Relaxed structures from a DFT study of an ordered monolayer of the sulfonic acid C10H5F17O3S (R-SO3H → RSO3* + H*, R = 1H,1H,2H,2H-perfluorodecyl, H* on a surface anion) on bare wurtzite ZnO(10-10)

They can include metastable forms, forms that only their symmetry keeps from distorting, and reference structures, such as a clean host or a free molecule. Many lattices were held, and may come from another functional. Learned potentials proposed many of the starting structures, and made any amorphous part.

A slab (10 C, 17 F, 5 H, 19 O, 1 S and 16 Zn atoms), relaxed in rev-vdW-DF2 with the first 16 atoms held:
68
Lattice="-3.2257 5.1962 0 -3.2257 -5.1962 0 0 0 42" pbc="T T F"
O -4.84 1.972 1
O -1.615 1.972 1
Zn -4.844 0.163 1.344
Zn -1.618 0.163 1.344
Zn -3.227 -2.618 1.815
Zn -3.227 2.578 1.815
O -3.231 -0.655 1.964
O -3.231 4.541 1.964
O -3.223 -3.255 3.765
O -3.223 1.941 3.765
Zn -3.227 -0.017 3.878
Zn -3.227 5.179 3.878
Zn -4.836 2.556 4.675
Zn -1.61 2.556 4.675
O -4.839 -0.666 4.758
O -1.613 -0.666 4.758
Zn -1.605 -0.022 6.647
O -4.828 1.942 6.593
O -1.619 1.96 6.6
Zn -4.839 -0.043 6.65
Zn -3.216 -2.625 7.545
O -3.213 -0.635 7.611
Zn -3.231 2.54 7.598
O -3.231 4.528 7.601
O -3.228 -3.252 9.419
Zn -6.363 -0.034 9.481
Zn -3.301 -0.041 9.508
O -3.247 1.95 9.531
Zn -4.826 -2.554 10.394
O -1.599 -0.689 10.415
O -4.84 -0.651 10.475
Zn -4.88 2.472 10.47
H -1.558 -0.253 11.301
O -1.267 1.54 12.081
O -2.134 -2.949 12.389
S -3.38 -3.423 13.076
H -4.143 -1.212 13.286
O -3.178 -4.566 13.926
C -3.941 -2.01 14.022
H -4.896 -2.324 14.47
H -1.934 -1.382 14.641
F -3.373 0.743 14.811
C -2.925 -1.578 15.083
C -3.409 -0.291 15.734
H -2.817 -2.357 15.855
F -4.717 -0.427 16.144
F -1.282 0.365 16.558
F -3.095 2.464 16.83
C -2.567 0.145 16.976
C -3.084 1.426 17.725
F -2.563 -0.902 17.86
F -4.36 1.202 18.15
F -4.178 -3.072 18.541
F -2.82 4.162 18.852
C -2.22 1.855 18.97
C -2.773 3.118 19.731
F -2.18 0.81 19.847
F -4.037 2.846 20.167
F -3.873 -1.354 20.552
F -5.728 0.681 20.864
C -5.14 -1.637 20.973
C -5.699 -0.378 21.724
F -1.862 2.527 21.866
F -0.516 -0.633 22.16
F -3.587 0.337 22.641
C -4.867 0.067 22.974
F -5.43 1.192 23.474
F -4.881 -0.885 23.931

A slab (10 C, 17 F, 5 H, 19 O, 1 S and 16 Zn atoms), relaxed in rev-vdW-DF2 with the first 16 atoms held:
68
Lattice="-3.2257 5.1962 0 -3.2257 -5.1962 0 0 0 42" pbc="T T F"
O -4.84 1.972 1
O -1.615 1.972 1
Zn -4.844 0.163 1.344
Zn -1.618 0.163 1.344
Zn -3.227 -2.618 1.815
Zn -3.227 2.578 1.815
O -3.231 -0.655 1.964
O -3.231 4.541 1.964
O -3.223 -3.255 3.765
O -3.223 1.941 3.765
Zn -3.227 -0.017 3.878
Zn -3.227 5.179 3.878
Zn -4.836 2.556 4.675
Zn -1.61 2.556 4.675
O -4.839 -0.666 4.758
O -1.613 -0.666 4.758
Zn -1.608 -0.026 6.649
O -4.834 1.94 6.592
O -1.625 1.957 6.599
Zn -4.844 -0.044 6.651
Zn -3.223 -2.628 7.544
O -3.217 -0.638 7.612
Zn -3.236 2.535 7.599
O -3.234 4.523 7.602
O -3.237 -3.258 9.417
Zn -6.37 -0.04 9.483
Zn -3.309 -0.048 9.509
O -3.254 1.942 9.529
Zn -4.834 -2.563 10.394
O -1.607 -0.697 10.416
O -4.847 -0.66 10.477
Zn -4.887 2.466 10.466
H -1.565 -0.261 11.302
O -1.274 1.523 12.074
O -2.141 -2.967 12.383
S -3.387 -3.44 13.07
H -4.148 -1.228 13.279
O -3.185 -4.583 13.92
C -3.947 -2.027 14.014
H -4.902 -2.339 14.465
H -1.939 -1.394 14.624
F -3.385 0.723 14.846
C -2.925 -1.603 15.072
C -3.408 -0.329 15.749
H -2.805 -2.392 15.831
F -4.711 -0.474 16.171
F -1.269 0.3 16.554
F -3.061 2.417 16.911
C -2.549 0.082 16.986
C -3.047 1.348 17.77
F -2.536 -0.981 17.853
F -4.318 1.12 18.202
F -4.121 -3.198 18.547
F -5.72 -1.101 19.006
C -2.155 1.737 19.004
C -2.658 2.999 19.802
F -2.102 0.678 19.864
F -3.982 2.867 20.094
F -3.771 -2.117 20.942
F -4.824 0.394 20.992
C -5.113 -1.972 21.158
C -5.358 -0.565 21.799
F -0.251 -0.355 21.914
F -2.296 2.273 22.049
F -3.391 -0.57 23.178
C -4.727 -0.361 23.215
F -4.954 0.917 23.599
F -5.279 -1.188 24.128

A slab (10 C, 17 F, 5 H, 19 O, 1 S and 16 Zn atoms), relaxed in rev-vdW-DF2 with the first 16 atoms held:
68
Lattice="6.4513 0 0 0 5.1962 0 0 0 42" pbc="T T F"
O 1.611 1.972 1
O 4.837 1.972 1
Zn 1.607 0.163 1.344
Zn 4.833 0.163 1.344
Zn 3.224 2.578 1.815
Zn 6.45 2.578 1.815
O 3.22 4.541 1.964
O 6.446 4.541 1.964
O 0.003 1.941 3.765
O 3.228 1.941 3.765
Zn 3.225 5.179 3.878
Zn 6.45 5.179 3.878
Zn 1.616 2.556 4.675
Zn 4.841 2.556 4.675
O 1.612 4.53 4.758
O 4.838 4.53 4.758
O 4.834 1.937 6.591
O 1.639 1.951 6.599
Zn 4.833 5.149 6.654
Zn 1.623 5.165 6.651
Zn 0.004 2.55 7.54
Zn 3.245 2.547 7.595
O 0.011 4.535 7.591
O 3.217 4.536 7.63
O 0.006 1.922 9.42
O 3.279 1.924 9.516
Zn 3.33 5.134 9.53
Zn 6.349 5.146 9.48
Zn 1.629 2.473 10.353
O 1.607 4.474 10.427
Zn 4.893 2.595 10.48
O 4.854 4.504 10.465
H 1.519 4.808 11.351
O 1.291 1.541 12.122
O 5.337 2.026 12.409
S 0.243 2.199 12.992
O 0.606 3.574 13.29
H 6.159 0.292 14.245
H 2.181 0.303 14.256
C 0.231 1.226 14.491
C 1.66 0.96 14.968
H 2.228 1.899 15.066
H 6.098 1.816 15.215
F 3.571 4.159 15.975
C 1.634 0.288 16.328
F 0.876 4.328 16.293
F 3.848 1.02 16.765
C 3.061 5.097 16.842
F 1.043 1.127 17.248
F 5.111 3.225 17.999
C 3.128 4.529 18.304
F 2.359 3.401 18.351
F 5.336 0.105 18.757
C 4.572 4.173 18.821
F 2.6 0.269 19.142
F 0.143 2.325 20.055
C 4.607 3.634 20.301
F 3.847 2.503 20.364
C 6.044 3.294 20.842
F 0.368 4.416 20.77
F 4.064 4.583 21.117
F 1.629 1.462 22.145
C 6.072 2.787 22.326
F 5.309 1.661 22.432
C 1.044 2.433 22.877
F 1.846 3.521 22.885
F 5.559 3.751 23.145
F 0.904 1.99 24.147

A slab (20 C, 34 F, 10 H, 46 O, 2 S and 40 Zn atoms), relaxed in rev-vdW-DF2 with the first 40 atoms held:
152
Lattice="3.2257 10.3924 0 -6.4513 5.1962 0 0 0 42" pbc="T T F"
O -1.615 1.972 1
O -4.84 7.168 1
O -1.615 7.168 1
O 1.611 7.168 1
O -1.615 12.364 1
Zn -4.844 5.359 1.344
Zn -1.618 5.359 1.344
Zn 1.607 5.359 1.344
Zn -1.618 10.555 1.344
Zn 1.607 10.555 1.344
Zn -0.001 2.578 1.815
Zn -3.227 7.774 1.815
Zn -0.001 7.774 1.815
Zn -3.227 12.97 1.815
Zn -0.001 12.97 1.815
O -3.231 4.541 1.964
O -0.005 4.541 1.964
O -3.231 9.737 1.964
O -0.005 9.737 1.964
O -3.231 14.933 1.964
O 0.003 1.941 3.765
O -3.223 7.137 3.765
O 0.003 7.137 3.765
O -3.223 12.333 3.765
O 0.003 12.333 3.765
Zn -3.227 5.179 3.878
Zn -0.001 5.179 3.878
Zn -3.227 10.376 3.878
Zn -0.001 10.376 3.878
Zn -3.227 15.572 3.878
Zn -1.61 2.556 4.675
Zn -4.836 7.752 4.675
Zn -1.61 7.752 4.675
Zn 1.616 7.752 4.675
Zn -1.61 12.948 4.675
O -4.839 4.53 4.758
O -1.613 4.53 4.758
O -4.839 9.726 4.758
O -1.613 9.726 4.758
O 1.612 9.726 4.758
O -1.604 1.938 6.602
Zn -4.851 5.183 6.643
O -1.624 7.132 6.581
O 1.612 7.145 6.607
O -4.881 7.162 6.6
Zn -1.6 10.358 6.647
O -1.604 12.338 6.59
Zn -1.599 5.144 6.661
Zn -4.85 10.348 6.665
Zn 1.62 10.346 6.653
Zn -3.242 7.773 7.516
Zn -3.209 12.948 7.543
Zn -0.025 2.579 7.623
O -3.245 4.532 7.572
O 0.002 4.558 7.642
Zn -0.025 7.715 7.566
O 0 9.708 7.601
O -3.208 9.759 7.608
Zn 0.011 12.945 7.563
O -3.215 14.933 7.628
Zn -3.126 5.174 9.44
O -3.265 7.143 9.384
O -0.074 1.969 9.55
O -0.039 7.095 9.491
Zn -3.295 10.331 9.511
Zn 0.08 10.358 9.478
Zn 3.124 10.405 9.508
O -3.211 12.321 9.476
O -0.027 12.329 9.46
Zn 0.002 5.076 9.645
Zn 1.586 7.864 10.169
O -4.842 4.577 10.408
Zn -1.67 7.634 10.405
Zn -4.859 7.821 10.367
O -1.588 9.67 10.409
O 1.61 9.709 10.45
Zn -1.619 12.969 10.383
Zn -1.691 2.638 10.521
O -1.652 4.542 10.453
O -4.807 9.727 10.49
H -4.78 4.979 11.306
H -1.402 9.936 11.352
O -4.511 6.863 12.142
O -2.071 7.265 12.309
O -1.49 12.597 12.338
O -2.255 2.037 12.437
H -3.807 9.502 12.483
O -0.452 10.426 12.784
S -0.314 11.87 12.932
S -3.369 7.262 13.048
F 1.014 6.106 13.445
C -3.635 8.99 13.448
H -2.68 9.32 13.884
H 0.705 3.611 13.988
O -3.331 6.468 14.244
C -4.808 9.213 14.402
H -1.58 14.022 14.354
C 1.45 5.512 14.611
H -3.104 3.976 14.74
C -0.402 12.232 14.681
F -3.792 11.308 14.935
C -3.949 3.307 14.963
F 0.211 8.129 15.02
H -1.198 11.57 15.052
H 0.56 11.906 15.105
F -0.797 5.416 15.383
H -4.617 8.73 15.372
F -5.504 5.441 15.81
C 0.444 5.858 15.757
C 0.351 7.374 16.15
F -1.973 7.884 16.383
C -1.104 13.858 16.423
F -2.175 13.036 16.73
C -4.729 4.92 16.816
F 1.52 7.717 16.765
F 0.838 5.161 16.87
F -3.579 5.647 16.933
C -0.837 7.726 17.124
F -0.092 9.997 17.098
F -3.284 3.082 17.233
F -5.444 7.418 17.62
F -2.665 10.191 17.615
C -0.598 9.046 17.946
F 2.838 9.909 17.905
F -1.02 6.701 18.005
C -5.545 5.077 18.143
C -1.907 9.622 18.6
F -1.382 1.877 18.669
C -5.518 6.558 18.685
F 0.312 8.794 18.926
F -5.032 4.255 19.102
F -2.608 8.591 19.155
F -0.801 11.635 19.223
F -3.575 12.088 19.271
C -0.324 1.761 19.522
F 0.543 3.997 19.509
F -2.066 4.329 19.548
F -4.41 6.71 19.462
C -1.651 10.69 19.715
C -2.925 11.426 20.25
C -0.152 3.123 20.294
F -0.583 0.772 20.427
C -1.509 3.803 20.675
F -1.071 10.082 20.791
F -3.772 10.541 20.821
F -2.351 2.863 21.2
F -2.533 12.319 21.188
F -0.474 5.875 21.303
F 0.565 2.89 21.432
C -1.391 4.967 21.712
F -2.593 5.579 21.812
F -1.041 4.505 22.931

A slab (20 C, 34 F, 10 H, 46 O, 2 S and 40 Zn atoms), relaxed in rev-vdW-DF2 with the first 40 atoms held:
152
Lattice="-12.9026 5.1962 0 -3.2257 -5.1962 0 0 0 42" pbc="T T F"
O -8.066 -3.225 1
O -4.84 -3.225 1
O -14.517 1.971 1
O -11.291 1.972 1
O -8.066 1.972 1
Zn -14.521 0.163 1.344
Zn -11.295 0.163 1.344
Zn -8.07 0.163 1.344
Zn -4.844 0.163 1.344
Zn -1.618 0.163 1.344
Zn -6.453 -2.618 1.815
Zn -3.227 -2.618 1.815
Zn -12.904 2.578 1.815
Zn -9.678 2.578 1.815
Zn -6.453 2.578 1.815
O -12.908 -0.656 1.964
O -9.682 -0.656 1.964
O -6.457 -0.656 1.964
O -3.231 -0.656 1.964
O -12.908 4.541 1.964
O -6.449 -3.256 3.765
O -3.223 -3.256 3.765
O -12.9 1.941 3.765
O -9.674 1.941 3.765
O -6.449 1.941 3.765
Zn -12.903 -0.017 3.878
Zn -9.678 -0.017 3.878
Zn -6.452 -0.017 3.878
Zn -3.227 -0.017 3.878
Zn -12.903 5.179 3.878
Zn -8.061 -2.64 4.675
Zn -4.836 -2.64 4.675
Zn -14.513 2.556 4.675
Zn -11.287 2.556 4.675
Zn -8.061 2.556 4.675
O -11.29 -0.666 4.758
O -8.065 -0.666 4.758
O -4.839 -0.666 4.758
O -1.613 -0.666 4.758
O -11.29 4.53 4.758
O -8.043 -3.239 6.583
O -4.822 -3.247 6.593
Zn -14.523 -0.034 6.634
Zn -1.615 -0.023 6.647
O -14.526 1.943 6.596
O -11.304 1.923 6.592
O -8.053 1.964 6.615
Zn -11.278 -0.074 6.664
Zn -8.052 -0.033 6.674
Zn -4.835 -0.024 6.653
Zn -6.441 -2.581 7.546
Zn -12.909 2.538 7.549
Zn -3.231 -2.632 7.574
O -12.933 -0.68 7.592
O -9.671 -0.65 7.62
O -3.206 -0.664 7.593
O -6.432 -0.609 7.624
Zn -9.694 2.518 7.557
Zn -6.408 2.553 7.581
O -12.898 4.529 7.627
O -6.441 -3.251 9.395
O -3.195 -3.259 9.506
Zn -12.841 -0.061 9.46
Zn -16.091 -0.01 9.462
Zn -3.383 0.01 9.458
O -12.949 1.936 9.459
O -9.702 1.94 9.499
O -6.378 1.94 9.505
Zn -9.628 -0.084 9.593
Zn -6.421 -0.06 9.625
Zn -8.024 2.687 10.14
Zn -4.867 -2.591 10.39
Zn -1.627 -2.593 10.414
Zn -7.995 -2.525 10.433
O -11.303 -0.649 10.413
O -1.621 -0.607 10.391
O -4.807 -0.707 10.476
O -8.039 -0.619 10.476
Zn -11.314 2.395 10.458
O -11.288 4.444 10.478
H -1.694 -0.158 11.273
H -14.339 -0.433 11.405
O -5.132 -3.692 12.103
O -7.561 -3.229 12.278
O -11.764 1.885 12.354
O -14.163 2.451 12.38
H -5.717 -1.128 12.888
O -13.465 0.16 12.901
S -6.298 -3.414 13.04
S -13.095 1.569 12.951
C -5.898 -1.809 13.737
H -12.887 4.174 14.04
H -7.952 -1.163 14.055
O -3.17 0.79 14.078
H -4.956 -1.946 14.291
F -6.32 0.931 14.343
H -11.301 3.467 14.408
C -7.031 -1.322 14.641
C -12.953 2.081 14.655
C -12.356 3.488 14.721
H -12.315 1.331 15.147
H -13.97 2.012 15.068
C -6.644 -0.011 15.297
H -7.245 -2.058 15.43
F -8.747 1.105 15.358
F -3.963 -4.358 15.659
F -1.85 -1.059 16.031
F -5.535 -0.186 16.104
C -12.382 4.093 16.117
F -14.549 -0.222 16.241
C -7.769 0.603 16.188
C -0.78 -0.3 16.424
F -6.376 2.516 16.528
F -8.775 3.53 16.676
F -8.326 -0.389 16.94
F -12.226 3.125 17.087
C -7.292 1.732 17.167
F -3.102 1.045 17.303
C -8.457 2.652 17.678
F -4.663 -2.751 17.761
C -0.989 0.109 17.919
F -9.546 1.874 17.944
C -5.256 -3.931 18.118
F -6.694 1.147 18.247
F -11.975 0.478 18.322
F -3.02 -4.676 18.433
F -1.415 -0.991 18.611
F -7.21 -2.064 18.869
F -10.052 -1.265 18.868
C -11.33 -1.727 18.974
F -13.566 -0.911 19.013
C -12.282 -0.507 19.221
C -5.763 -3.813 19.599
F -3.463 0.406 19.82
C -6.416 -2.427 19.92
F -5.426 -1.498 20.064
F -8.189 2.633 20.05
F -12.062 2.442 20.184
F -14.066 1.541 20.309
F -4.707 -4.001 20.445
C -12.187 0.091 20.667
F -7.941 -0.156 20.823
C -12.813 1.517 20.817
F -8.497 -2.999 20.938
F -10.875 0.177 21.04
C -7.292 -2.431 21.22
F -12.839 -0.739 21.529
C -7.555 -1.002 21.804
F -12.868 1.835 22.13
F -6.672 -3.166 22.189
F -6.448 -0.511 22.399
F -8.541 -1.08 22.726

A slab (20 C, 34 F, 10 H, 46 O, 2 S and 40 Zn atoms), relaxed in rev-vdW-DF2 with the first 40 atoms held:
152
Lattice="3.2257 10.3924 0 -6.4513 5.1962 0 0 0 42" pbc="T T F"
O -1.615 1.972 1
O -4.84 7.168 1
O -1.615 7.168 1
O 1.611 7.168 1
O -1.615 12.364 1
Zn -4.844 5.359 1.344
Zn -1.618 5.359 1.344
Zn 1.607 5.359 1.344
Zn -1.618 10.555 1.344
Zn 1.607 10.555 1.344
Zn -0.001 2.578 1.815
Zn -3.227 7.774 1.815
Zn -0.001 7.774 1.815
Zn -3.227 12.97 1.815
Zn -0.001 12.97 1.815
O -3.231 4.541 1.964
O -0.005 4.541 1.964
O -3.231 9.737 1.964
O -0.005 9.737 1.964
O -3.231 14.933 1.964
O 0.003 1.941 3.765
O -3.223 7.137 3.765
O 0.003 7.137 3.765
O -3.223 12.333 3.765
O 0.003 12.333 3.765
Zn -3.227 5.179 3.878
Zn -0.001 5.179 3.878
Zn -3.227 10.376 3.878
Zn -0.001 10.376 3.878
Zn -3.227 15.572 3.878
Zn -1.61 2.556 4.675
Zn -4.836 7.752 4.675
Zn -1.61 7.752 4.675
Zn 1.616 7.752 4.675
Zn -1.61 12.948 4.675
O -4.839 4.53 4.758
O -1.613 4.53 4.758
O -4.839 9.726 4.758
O -1.613 9.726 4.758
O 1.612 9.726 4.758
O -1.605 1.936 6.603
Zn -4.852 5.183 6.642
O -1.624 7.131 6.58
O 1.612 7.144 6.606
O -4.882 7.162 6.6
Zn -1.604 10.356 6.648
O -1.604 12.336 6.589
Zn -1.6 5.143 6.661
Zn -4.85 10.346 6.664
Zn 1.616 10.345 6.652
Zn -3.242 7.773 7.515
Zn -3.209 12.946 7.542
Zn -0.026 2.576 7.623
O -3.247 4.531 7.57
O 0.002 4.556 7.643
Zn -0.025 7.714 7.563
O -0.004 9.707 7.601
O -3.211 9.759 7.614
Zn 0.01 12.944 7.564
O -3.218 14.931 7.625
Zn -3.126 5.171 9.439
O -3.265 7.142 9.382
O -0.036 7.091 9.488
Zn -3.299 10.329 9.519
Zn 0.075 10.356 9.478
Zn 3.124 10.405 9.504
O -3.21 12.319 9.474
O -0.028 12.326 9.461
O -0.072 1.969 9.551
Zn 0.004 5.071 9.643
Zn 1.587 7.866 10.161
O -1.652 4.533 10.448
O -4.844 4.573 10.401
Zn -1.668 7.628 10.402
Zn -4.856 7.826 10.367
O -1.59 9.663 10.416
O 1.608 9.711 10.446
Zn -1.62 12.967 10.385
Zn -1.692 2.63 10.525
O -4.809 9.732 10.509
H -4.782 4.983 11.297
H -1.4 9.93 11.358
O -4.5 6.84 12.123
O -2.055 7.209 12.298
O -1.483 12.601 12.339
O -2.251 2.027 12.444
H -3.657 9.483 12.543
O -0.46 10.423 12.794
S -0.314 11.867 12.938
S -3.353 7.201 13.037
C -3.592 8.917 13.488
H 0.696 3.858 13.735
F 1.882 6.287 13.946
H -2.667 9.184 14.022
H -4.567 3.755 14.231
O -3.329 6.376 14.211
C -4.839 9.143 14.341
C -0.416 12.231 14.687
F -0.593 5.959 14.788
C -4.773 10.539 14.938
C -3.883 3.323 14.975
H -2.954 3.911 14.956
H -1.261 11.613 15.03
H 0.51 11.841 15.135
H -4.89 8.419 15.168
F -5.572 5.488 15.682
C 0.385 5.752 15.717
F -3.688 10.623 15.793
F 1.089 8.027 15.921
F -1.675 7.863 16.252
C -1.312 13.857 16.337
F -2.498 13.146 16.369
F 0.004 4.694 16.506
C 0.527 7.011 16.645
C -4.885 4.926 16.73
F -3.713 5.603 16.926
C -0.813 7.549 17.263
F -0.402 9.897 17.326
F -0.492 13.33 17.312
F -5.663 7.436 17.492
F 1.36 6.669 17.671
F 2.613 9.979 17.68
C -5.776 5.103 18.008
F -1.36 6.561 18.032
C -0.648 8.834 18.156
F -3.044 8.994 18.286
F -1.614 1.894 18.54
C -5.743 6.579 18.556
F -2.319 11.467 18.563
F 0.408 8.677 19
C -1.913 9.17 19.029
F -2.132 14.657 18.996
F -4.634 6.734 19.334
C -0.555 1.776 19.394
F 0.244 4.028 19.365
F -2.375 4.291 19.518
C -1.901 10.645 19.563
F -0.628 10.988 19.923
F -1.95 8.312 20.09
C -0.396 3.131 20.172
F -0.81 0.778 20.29
C -1.754 3.774 20.614
F -4.068 10.46 20.569
C -2.814 10.91 20.802
F -2.865 12.243 21.024
F -2.551 2.812 21.168
F -0.694 5.835 21.245
F 0.369 2.911 21.282
C -1.613 4.931 21.658
F -2.808 5.552 21.782
F -2.327 10.308 21.907
F -1.249 4.455 22.867

A slab (10 C, 17 F, 5 H, 27 O, 1 S and 24 Zn atoms), relaxed in rev-vdW-DF2 with the first 24 atoms held:
84
Lattice="-6.4513 5.1962 0 -3.2257 -5.1962 0 0 0 42" pbc="T T F"
O -4.84 -3.225 1
O -8.066 1.972 1
O -4.84 1.972 1
Zn -8.07 0.163 1.344
Zn -4.844 0.163 1.344
Zn -1.618 0.163 1.344
Zn -3.227 -2.618 1.815
Zn -6.453 2.578 1.815
Zn -3.227 2.578 1.815
O -6.457 -0.655 1.964
O -3.231 -0.655 1.964
O -6.457 4.541 1.964
O -3.223 -3.256 3.765
O -6.449 1.941 3.765
O -3.223 1.941 3.765
Zn -6.452 -0.017 3.878
Zn -3.227 -0.017 3.878
Zn -6.452 5.179 3.878
Zn -4.836 -2.64 4.675
Zn -8.061 2.556 4.675
Zn -4.836 2.556 4.675
O -8.065 -0.666 4.758
O -4.839 -0.666 4.758
O -1.613 -0.666 4.758
O -4.848 -3.241 6.614
Zn -8.051 -0.024 6.641
O -4.842 1.919 6.581
O -8.067 1.954 6.589
Zn -4.835 -0.068 6.667
Zn -1.626 -0.034 6.661
Zn -6.443 2.565 7.535
Zn -3.217 -2.617 7.553
O -6.468 -0.686 7.609
O -3.224 -0.638 7.646
Zn -3.261 2.519 7.581
O -6.434 4.547 7.582
O -6.444 1.95 9.413
O -3.226 -3.287 9.464
Zn -0.071 -0.062 9.469
Zn -6.366 -0.018 9.477
O -3.283 1.939 9.528
Zn -3.213 -0.066 9.638
Zn -4.846 -2.508 10.174
Zn -1.618 -2.581 10.353
O -1.584 -0.679 10.44
O -8.048 -0.673 10.451
O -4.857 -0.663 10.469
Zn -4.888 2.479 10.501
H -7.998 -0.223 11.328
O -7.794 1.709 12.147
H -0.571 -0.859 12.319
O -5.352 2.024 12.371
F -2.06 1.125 13.131
S -6.674 2.135 13.075
C -6.86 3.904 13.322
H -5.891 4.231 13.731
H -2.524 -1.301 13.885
C -1.557 -0.923 14.256
C -1.656 0.594 14.348
O -6.723 1.432 14.325
F -3.65 -4.042 14.624
F -5.746 -1.863 14.662
F -3.917 0.771 15.02
H -1.387 -1.336 15.262
C -2.655 1.073 15.445
C -5.815 -2.6 15.81
F -4.852 3.358 15.778
F -4.681 -2.381 16.539
C -7.055 -2.107 16.647
F -2.391 0.362 16.589
F -5.973 0.016 16.791
F -8.497 0.676 16.833
C -6.768 -0.823 17.503
F -4.223 2.098 17.493
C -8.07 -0.046 17.91
F -2.332 -2.219 18.25
F -5.819 4.252 18.247
F -6.112 -1.206 18.641
F -6.65 1.542 19.014
F -3.74 -3.671 19.126
C -7.866 0.93 19.12
C -2.498 -3.142 19.222
F -7.9 0.21 20.276
F -2.379 -2.525 20.418

A slab (10 C, 17 F, 5 H, 27 O, 1 S and 24 Zn atoms), relaxed in rev-vdW-DF2 with the first 24 atoms held:
84
Lattice="9.677 0 0 0 5.1962 0 0 0 42" pbc="T T F"
O 1.611 1.972 1
O 4.837 1.972 1
O 8.062 1.972 1
Zn 1.607 0.163 1.344
Zn 4.833 0.163 1.344
Zn 8.059 0.163 1.344
Zn 3.224 2.578 1.815
Zn 6.45 2.578 1.815
Zn 9.676 2.578 1.815
O 3.22 4.541 1.964
O 6.446 4.541 1.964
O 9.671 4.541 1.964
O 0.003 1.941 3.765
O 3.228 1.941 3.765
O 6.454 1.941 3.765
Zn -0.001 5.179 3.878
Zn 3.225 5.179 3.878
Zn 6.45 5.179 3.878
Zn 1.616 2.556 4.675
Zn 4.841 2.556 4.675
Zn 8.067 2.556 4.675
O 1.612 4.53 4.758
O 4.838 4.53 4.758
O 8.064 4.53 4.758
O 1.633 1.941 6.609
O 4.83 1.924 6.583
O 8.085 1.945 6.581
Zn 8.08 5.162 6.648
Zn 1.63 5.147 6.673
Zn 4.807 5.133 6.667
Zn 6.45 2.544 7.518
Zn 0.009 2.565 7.533
Zn 3.256 2.539 7.598
O 6.465 4.525 7.561
O 9.672 4.548 7.642
O 3.215 4.523 7.653
O 6.474 1.908 9.392
Zn 6.33 5.137 9.442
O 3.267 1.896 9.521
O 0.01 1.953 9.469
Zn 0.087 5.176 9.54
Zn 3.242 5.106 9.652
Zn 1.659 2.708 10.176
Zn 8.048 2.542 10.323
Zn 4.899 2.575 10.443
O 4.862 4.465 10.422
O 8.043 4.544 10.422
O 1.594 4.542 10.523
H 7.895 4.752 11.382
O 5.4 1.767 12.246
O 7.842 2.193 12.286
S 6.694 1.452 12.896
O 6.972 0.023 13.001
H 6.566 3.222 14.41
F 4.042 3.474 14.408
C 6.555 2.128 14.543
H 4.773 0.849 14.625
F 2.293 1.607 15.004
H 7.471 1.822 15.065
C 5.288 1.606 15.24
C 4.303 2.721 15.53
F 1.899 4.291 15.938
F 9.402 3.1 15.969
C 2.947 2.171 16.07
H 5.538 1.124 16.195
F 4.83 3.596 16.472
C 1.992 3.2 16.743
F 3.225 1.204 17.002
F 0.528 1.289 16.951
C 0.523 2.651 16.985
F 7.42 3.877 17.676
F 7.687 1.676 17.803
F 2.539 3.57 17.941
C 8.003 2.871 18.394
C 9.558 3.08 18.351
F 0.123 4.403 18.574
F 5.244 2.143 19.09
F 0.458 2.343 19.344
F 5.49 4.294 19.503
C 7.401 2.868 19.839
C 5.849 3.052 19.891
F 7.693 1.676 20.431
F 7.962 3.878 20.565
F 5.431 2.859 21.16

A slab (10 C, 17 F, 5 H, 27 O, 1 S and 24 Zn atoms), relaxed in rev-vdW-DF2 with the first 24 atoms held:
84
Lattice="-6.4513 5.1962 0 -3.2257 -5.1962 0 0 0 42" pbc="T T F"
O -4.84 -3.225 1
O -8.066 1.972 1
O -4.84 1.972 1
Zn -8.07 0.163 1.344
Zn -4.844 0.163 1.344
Zn -1.618 0.163 1.344
Zn -3.227 -2.618 1.815
Zn -6.453 2.578 1.815
Zn -3.227 2.578 1.815
O -6.457 -0.655 1.964
O -3.231 -0.655 1.964
O -6.457 4.541 1.964
O -3.223 -3.256 3.765
O -6.449 1.941 3.765
O -3.223 1.941 3.765
Zn -6.452 -0.017 3.878
Zn -3.227 -0.017 3.878
Zn -6.452 5.179 3.878
Zn -4.836 -2.64 4.675
Zn -8.061 2.556 4.675
Zn -4.836 2.556 4.675
O -8.065 -0.666 4.758
O -4.839 -0.666 4.758
O -1.613 -0.666 4.758
O -4.836 -3.242 6.612
Zn -8.061 -0.025 6.644
O -4.841 1.917 6.581
O -8.069 1.954 6.587
Zn -4.826 -0.071 6.669
Zn -1.625 -0.034 6.661
Zn -6.445 2.573 7.527
Zn -3.211 -2.622 7.569
O -6.466 -0.694 7.584
Zn -3.251 2.513 7.572
O -6.442 4.556 7.601
O -3.216 -0.639 7.658
Zn -6.39 -0.024 9.447
O -6.467 1.943 9.397
O -3.224 -3.275 9.487
Zn -0.098 -0.055 9.5
O -3.254 1.94 9.52
Zn -3.186 -0.064 9.651
Zn -4.839 -2.461 10.174
Zn -1.603 -2.568 10.387
O -8.058 -0.711 10.389
Zn -4.89 2.46 10.447
O -1.584 -0.672 10.525
O -4.862 -0.614 10.451
H -8.021 -0.285 11.279
O -7.794 1.518 12.07
O -5.441 2.239 12.345
H -1.021 -0.943 12.928
S -6.592 1.533 12.989
O -6.312 0.22 13.506
F -4.857 -3.572 13.752
C -0.702 -1.111 13.973
H -6.175 4.568 14.116
C -7.073 2.594 14.339
F -3.004 -0.813 14.405
H -8.049 2.192 14.651
F -3.914 1.963 14.82
C -1.747 -0.477 14.872
C -1.706 1.072 15.002
H -6.352 2.405 15.145
F -3.782 -3.788 15.675
F -5.155 -1.376 15.821
C -2.959 1.676 15.757
F -7.677 -0.753 15.949
F -1.626 -0.978 16.159
C -5.9 -2.221 16.577
F -3.461 0.752 16.622
C -7.208 -1.463 17.019
F -7.878 1.542 17.332
F -4.94 2.83 17.384
F -5.199 -2.566 17.701
F -5.77 0.137 18.063
C -6.978 -0.477 18.22
F -9.307 0.063 18.185
C -8.075 0.634 18.332
F -6.961 -1.199 19.377
F -2.487 -2.733 19.566
C -8.076 1.429 19.677
F -6.841 1.917 19.937
F -8.468 0.648 20.705
